Relaxed structures from a DFT study of the reaction Al(C2H5)3* → Al(C2H5)2* + C2H5* on Al-terminated γ-TiAl(110) precovered with 7.3 Br per nm²

They can include metastable forms and reference structures, such as a clean host or a free molecule. Learned potentials proposed many of the starting structures, and made any amorphous part.

A slab (Al48Br10Ti36), relaxed in rev-vdW-DF2 with the first 48 atoms held:
94
Lattice="12.1905 0 0 -4.0635 11.2331 0 0 0 30" pbc="T T F"
Al 0 1.404 6
Al 4.064 1.404 6
Al 8.127 1.404 6
Al 0 4.212 6
Al 4.064 4.212 6
Al 8.127 4.212 6
Al 0 7.021 6
Al 4.064 7.021 6
Al 8.127 7.021 6
Al 0 9.829 6
Al 4.064 9.829 6
Al 8.127 9.829 6
Ti 2.032 0 7.404
Ti 6.095 0 7.404
Ti 10.159 0 7.404
Ti 2.032 2.808 7.404
Ti 6.095 2.808 7.404
Ti 10.159 2.808 7.404
Ti -2.032 5.617 7.404
Ti 2.032 5.617 7.404
Ti 6.095 5.617 7.404
Ti -2.032 8.425 7.404
Ti 2.032 8.425 7.404
Ti 6.095 8.425 7.404
Al 0 1.404 8.808
Al 4.064 1.404 8.808
Al 8.127 1.404 8.808
Al 0 4.212 8.808
Al 4.064 4.212 8.808
Al 8.127 4.212 8.808
Al 0 7.021 8.808
Al 4.064 7.021 8.808
Al 8.127 7.021 8.808
Al 0 9.829 8.808
Al 4.064 9.829 8.808
Al 8.127 9.829 8.808
Ti 2.032 0 10.212
Ti 6.095 0 10.212
Ti 10.159 0 10.212
Ti 2.032 2.808 10.212
Ti 6.095 2.808 10.212
Ti 10.159 2.808 10.212
Ti -2.032 5.617 10.212
Ti 2.032 5.617 10.212
Ti 6.095 5.617 10.212
Ti -2.032 8.425 10.212
Ti 2.032 8.425 10.212
Ti 6.095 8.425 10.212
Al 8.137 1.413 11.572
Al 4.053 4.166 11.645
Al 8.127 4.231 11.572
Al 0.014 7.034 11.633
Al 4.061 6.984 11.592
Al 8.104 7.079 11.585
Al 4.065 9.82 11.579
Al 0.008 1.438 11.699
Al 4.071 1.367 11.676
Al 0.01 4.213 11.711
Al 0.007 9.809 11.705
Al 8.114 9.857 11.672
Ti 6.177 2.782 12.937
Ti 6.054 5.606 12.924
Ti 10.08 5.763 12.901
Ti 10.115 0.058 12.981
Ti 2.093 5.589 13.02
Ti 2.141 8.35 13.017
Ti 6.02 8.42 12.973
Ti -2.046 11.227 13.014
Ti 2.108 11.191 12.999
Ti 2.107 2.747 13.119
Ti 10.064 2.857 13.058
Ti -2.101 8.473 13.165
Al 8.112 1.424 14.439
Al 8.095 4.241 14.399
Al 7.867 7.037 14.376
Al 0.065 7.066 14.369
Al 4.1 9.808 14.429
Al 7.606 9.863 14.512
Al 4.308 7.011 14.584
Al 4.909 1.357 14.834
Al 4.793 4.178 14.758
Al -0.934 4.296 14.85
Al 11.136 1.444 15.034
Al 1.079 9.749 15.024
Br 2.352 1.119 15.284
Br 2.224 4.348 15.261
Br -2.547 9.134 15.731
Br 7.946 5.637 16.519
Br 8.172 0.01 16.576
Br -0.456 5.816 16.693
Br 5.076 2.813 16.911
Br 4.144 6.989 16.936
Br -0.581 1.624 17.304
Br 0.615 9.706 17.291
